Sn2TeSe5S (space group Cm) | rVV10 | V/N: 27.1 Å³ per atom
LiNbO3-type magnesium titanate (space group R3c, rhombohedral) | r2SCAN | lattice parameter along the a axis: 5.067 Å | unit-cell parameter c: 13.73 Å | mass per unit volume: 3.921 g/cm3 | mean nearest-neighbour distance: 1.895 Å | d_min(Ti–first shell): 1.858 Å | longest Ti bond length in the first coordination shell: 1.858 Å [measured: a = 5.077, c = 13.716 Å (LiNbO3-type, quenched from 21 GPa and 1600 °C, measured at ambient pressure, powder X-ray diffraction); MgTiO3 (R-3): density = 3.91 g/cm³ (single crystal, synthetic crystals, specific gravity)]
Mg2NiO3 (magnesium nickel oxide) (space group Immm, orthorhombic), [100] axis strained uniaxially by -0.5% | rigid-ion Morse (force field) | V/N: 9.4 Å³ per atom
VSnSSe3 (space group Cm), on the lattice of ZrSnSSe3 | r2SCAN+rVV10 | N(E) within ~0.2 eV of E_F: 0.341 states/eV per atom | spin polarization near the Fermi level: 92.72 % | largest local spin magnetic moment μ_spin: 1.521 μB